When Hf2(CN2)N2 [P-3m1] is calculated with HSE06 under pressure (with r2SCAN's cells and pressures), the volume deformation potential aV of the smallest direct HSE06 gap is -2.94 eV.
When Ca3BN3 [P4/mmm] is calculated with HSE06 under pressure (with r2SCAN's cells and pressures), the volume deformation potential aV of the smallest direct HSE06 gap is -0.16 eV.
We ran HSE06 under pressure (with r2SCAN+rVV10's cells and pressures) on holmium scandium oxide (Ho3ScO6) [R-3] (remark: 4f levels left out) and found that its volume deformation potential aV of the smallest direct HSE06 gap is -5.64 eV.